Calculated properties

compound & space group & case & theory & remark & result \\
\hline
O at an interstitial site in amorphous In-Ga oxide (In:Ga = 3:1 at. ratio) & - & avg. over sites & HSE06 (relaxed in HSE06) & a learned potential made the glass; not checked against measurements, and a related check on crystals missed & transition level below conduction band (0/-1) 0.16 eV \\
zircon-type HfSiO$_4$ & - & phosphorus–yttrium defect pair (PSi–YHf), charge 0, C2v symmetry, atom: the defect's P, with 4 O as neighbours & r2SCAN meta-GGA & - & single-atom (Einstein) wavenumber (stiffest axis, with all other atoms held) 803 cm-1; single-atom (Einstein) wavenumber (middle axis, with all other atoms held) 737 cm-1; single-atom (Einstein) wavenumber (softest axis, with all other atoms held) 694 cm-1 \\
SnS-type Janus monolayer Ge$_2$STe having Ge–S atoms on the top face and Ge–Te atoms on the bottom face & - & uniform polarization switching, lattice not relaxed along the path & r2SCAN meta-GGA & not checked against measurements; the gap closes away from the polar form, so it's sensitive to the k-mesh & switching barrier 560.96 meV per 4-atom cell \\
Cl-terminated m-HfO$_2$($\bar{1}$11) (9.2 Cl nm⁻²) & - & reaction Hf(tfac)4* → Hf vacancy + Hf(tfac)4(g) (tfac = trifluoroacetylacetonate) at a top Hf atom (originally bonded to 4 O and 3 Cl), A = 1.31 nm² per surface cell & rev-vdW-DF2//r2SCAN+rVV10 & not checked against measurements; crowded by its periodic images; includes the strain of a crowded layer; may include a rearrangement of the surface & desorption energy of the etch product 1.33 eV \\
HCO on CH$_2$CHCHCH$_2$-precovered Ru(0001) (2.0 CH$_2$CHCHCH$_2$/nm²) & - & lateral cell area: 1.02 nm² & RPBE//rev-vdW-DF2 & the same calculation in rev-vdW-DF2 missed its lab check on clean surfaces; an adsorbed state may be short-lived & formation energy (against CH4(g), H2O(g) and H2(g)) 1.83 eV \\
β-Ga$_2$O$_3$ & C2/m & calcium–iron defect pair (CaGa–FeGa), most stable configuration of each charge state & HSE06 hybrid DFT & the supercell may bias an open shell's anisotropy; not checked against measurements & slope of the formation energy with tensile biaxial strain in the (001) plane (charge -1, Fermi level at the valence band top) -251 meV/%; slope of the formation energy with tensile strain under uniaxial stress along [100] (charge -1, Fermi level at the valence band top) -59 meV/% \\
non-crystalline In–Ga–Zn oxide with [In]:[Ga]:[Zn] = 1:4:1 & - & In atom (bonded to 6 O; 2.67 Å from the defect) at interstitial H (charge +1; as a hydroxyl; nearest metals Zn at 2.4 Å, Ga at 2.6 Å, In at 2.7 Å, Ga at 2.9 Å and Ga at 3.3 Å) & r2SCAN meta-GGA & such values missed their lab check, which had only other elements; a learned potential made the glass & quadrupole coupling C_Q of ¹¹⁵In -65 MHz; field-gradient asymmetry η 0.48 \\
IrSi & Pnma & dissolved Al, rich limits set by the pure elements or spontaneous vacancies, ignoring other compounds & r2SCAN meta-GGA & this method missed its lab check & equilibrium activation energy of diffusion by Si vacancies, from its most stable site (Ir-rich) 3.09 eV; equilibrium activation energy of diffusion by Si vacancies, from its most stable site (Si-rich) 5.79 eV \\
amorphous In-Ga-Zn oxide (In:Ga:Zn = 3:1:1) & - & O atom (of a hydroxyl; neighbours In at 2.17 Å (which has 5 O), In at 2.37 Å (6 O), In at 2.55 Å (6 O); H at 0.993 Å; 0.99 Å from the defect) at interstitial H (charge +1; as a hydroxyl; nearest metals In at 2.4 Å, Zn at 2.6 Å, In at 2.6 Å, In at 2.9 Å and Ga at 3.0 Å), 1 eV broadening, energy scale calibrated to ZnO's measured peak & r2SCAN with a full core hole & not checked against measurements; a learned potential made the glass & peak cross-section of the O K-edge absorption (1st of 2 peaks) 1.29 Mb; peak cross-section of the O K-edge absorption (2nd of 2 peaks) 0.40 Mb \\
Si(100)-(2×1), with one I on each dimer atom & - & etch step F(g) → F (on its neighbour Si), with none of the surface's bonds parted (the first reaction of F• near the Si-Si dimer bond of (*Si)2(*SiI)SiI), 1.18 nm² cell & r2SCAN+rVV10 & includes the strain of a crowded layer; its electronic state is in doubt & zero-point correction to the reaction energy (from the separated reactants to the product) 0.05 eV \\
zinc-blende ZnS & F-43m & Gd on Zn's site & DD-RSH-CAM & a charge may not be stable; this method missed its lab check & lowest stable charge -1 e \\
(CH3)2NNH2 adsorbed on Pt(111) & - & - & rev-vdW-DF2 & - & zero-point energy change on adsorption 0.05 eV; net Bader charge on the adsorbate 0.44 e; work function change on adsorption (one adsorbate per 1.29 nm²) -1.24 eV; highest harmonic wavenumber of the adsorbate 3348 cm-1 \\
MoP (molybdenum phosphide) & P$\bar{6}$m2 & freestanding 0.65 nm thick membrane with (11$\bar{2}$0) surface orientation, made, 4-atomic-layer slab, ordered N adsorption on the top side at a coverage of 5.6 × 10¹⁴ atoms/cm² & r2SCAN meta-GGA & not checked against measurements; magnetic here, unlike the bulk, perhaps spuriously & adsorption energy per N atom (against ½ N2, negative if bound, without zero-point energy) -0.48 eV \\
wurtzite GaN & P6$_3$mc & beryllium–magnesium defect pair (BeGa–MgGa), charge -1, spin 1/2, about C1 symmetry, nucleus: Mg with 4 N at 2.01 to 2.21 Å, part of the defect, 2.21 Å from the atom with the most spin & HSE06 hybrid DFT & the isotropic part lacks core polarization & principal ²⁵Mg hyperfine value (smallest in size) -0.85 MHz; principal ²⁵Mg hyperfine value (middle in size) 5.61 MHz; principal ²⁵Mg hyperfine value (largest in size) 5.61 MHz \\
amorphous In-Zn-O with In:Zn = 1:3 & - & In atom (bonded to 5 O; 3.81 Å from the defect) at interstitial H (charge -1; as a hydroxyl; nearest metals Zn at 2.3 Å, Zn at 2.4 Å, Zn at 2.5 Å, Zn at 2.5 Å and Zn at 2.5 Å) & HSE06 on r2SCAN geometries & such values missed their lab check, which had only other elements; a learned potential made the glass; it may ionize in a larger cell; metals trap two of the electrons, and in HSE06 such forms are almost never as stable as charge +1 & quadrupole coupling C_Q of ¹¹⁵In 180 MHz \\
the reaction Pt(CH3)3(Cp)* + H* → Pt(CH3)3* + CpH* on Si-terminated PtSi(011) (axes b < a < c) precovered with 2.5 H per nm² & - & 1.58 nm² cell & harmonic transition-state theory on r2SCAN+rVV10//rev-vdW-DF2 & the same calculation in rev-vdW-DF2 missed its lab check on clean surfaces' barriers; the path may rise further; only an estimate, as no saddle converged; may be too fast, as any rise to the separated fragments isn't counted & log10 of the forward rate constant in s⁻¹ (200 °C, per site at unit coverages) -0.8; log10 of the forward rate constant in s⁻¹ (300 °C, per site at unit coverages) 1.5; log10 of the forward rate constant in s⁻¹ (400 °C, per site at unit coverages) 3.1 \\
a-SiO$_2$ with 4.1 OH/nm² & - & etch step (*O)3SiF + HF(g) + HF(g) → (*O)2SiF2 + *OH + HF(g) (HF breaking the Si-O back bond, with a second HF as the proton's relay), four-coordinate silicon site, initial bond distances 1.59 Å to fluorine and 1.60, 1.62 and 1.63 Å to oxygen, 1.45 nm² cell & ωB97M-V//r2SCAN+rVV10 with a CCSD(T) cluster correction & not checked against measurements; one patch of a glass that a learned potential made; one site of one small amorphous model; the reference surface relaxed to a lower form; the surface is metastable, as it has a lower form & co-adsorption energy of both molecules before reaction (negative if bound) -1.05 eV; reaction energy (from the separated reactants to the separated products) -1.07 eV; reaction energy (from the separated reactants to the adsorbed products, before desorption) -1.44 eV \\
amorphous In-Zn-O with In:Zn = 5:1 & - & O atom (neighbours In at 2.07 Å (which has 5 O), In at 2.13 Å (5 O), In at 2.13 Å (5 O), In at 2.22 Å (5 O)), quenched structure 7, no defects, broadening of 1 eV, energy axis shifted so the ZnO peak matches experiment & LAK with a full core hole on r2SCAN geometries & such values missed their lab check; a learned potential made the glass & onset of the O K-edge absorption (where the cross-section reaches 0.25 Mb) 531.82 eV; centroid of the O K-edge absorption (over 528 to 548 eV) 538.67 eV; peak energy of the O K-edge absorption (1st of 3 peaks) 533.5 eV; peak energy of the O K-edge absorption (2nd of 3 peaks) 538.1 eV; peak energy of the O K-edge absorption (3rd of 3 peaks) 540.1 eV \\
bare Mo(110) & - & band of the antisymmetric deformation of CH3 bonded to C (the lower in wavenumber of 2 such; one mode per cell) at the reacting site after the step ZnEt2 → ZnEt* + Et*, 1.1 nm² cell & DFT (PBEsol) & such values missed their lab check in r2SCAN+rVV10; the product may have lower forms & harmonic wavenumber 1252 cm-1 \\
sapphire (Al$_2$O$_3$) & - & substitutional molybdenum on the aluminum site (MoAl), total magnetization (μB): 0 for q = +3, 1 for q = +2 & HSE06 + one-dimensional multiphonon theory & the carrier changes its orbital on the way; the repulsion is overstated; such values missed their lab check badly, and real capture can be far faster & direct multiphonon capture cross-section at 300 K (hole capture at charge +2) 2.2e-21 cm²; direct multiphonon capture cross-section at 150 K (hole capture at charge +2) 5.8e-23 cm²; direct multiphonon capture cross-section at 450 K (hole capture at charge +2) 1.2e-20 cm²; direct multiphonon capture coefficient at 300 K (hole capture at charge +2) 1.8e-14 cm³/s; activation energy of the capture cross-section near 300 K (hole capture at charge +2) 0.12 eV \\
free-standing monolayer 1H-MoS$_2$ at 4% biaxial tension with two S vacancies, one in each face and as close as possible, plus one adsorbed In atom & - & - & r2SCAN+rVV10 & this method missed its lab check & binding energy (at its deepest site, against the free atom, positive if bound) 2.83 eV; energy relative to bulk In (at its deepest site) -0.19 eV; energy relative to an adatom on the pristine sheet (at its deepest site) -0.81 eV \\
amorphous In-Ga oxide (In:Ga = 1:2) & - & In atom (bonded to 5 O and 1 H; to 5 O without the defect; 1.96 Å from the defect) at interstitial H (charge -1; as H on metal; nearest metals Ga at 1.8 Å, In at 2.0 Å, In at 2.1 Å, Ga at 3.0 Å and Ga at 3.6 Å) & LAK on r2SCAN geometries & such values missed their lab check, which had only other elements; a learned potential made the glass; usually not the lowest form at this charge; the sign means little, as η is near 1 & quadrupole coupling C_Q of ¹¹⁵In 215 MHz \\
vacancy-compensated Al-doped ZrO$_2$ (monoclinic, P21/c) with 12.5% Al on cation sites and 3.12% vacancies on O sites & - & epitaxial constraint: polar phase (001), biaxial strain 0%, orientation of lowest energy for this phase, 1 SQS, Zr$_{28}$Al$_4$O$_{62}$ & r2SCAN meta-GGA & not checked against measurements & calculated band gap (counting any defect levels) 4.2 eV \\
aqueous complexation reaction [Hf(OH)$_6$]²⁻ + C$_7$H$_6$O$_3$ = [Hf(C$_7$H$_4$O$_3$)(OH)$_4$]²⁻ + 2 H$_2$O & - & ligand, in any protonation state: salicylate & ωB97M-V/SMD//B3LYP-D4 with no outer waters & not checked against measurements, and ωB97M-V/SMD's mean absolute error on binding constants is 9.3 log units & log10 of the equilibrium constant at 25 °C 15.3; standard Gibbs energy of reaction at 25 °C -87.5 kJ/mol \\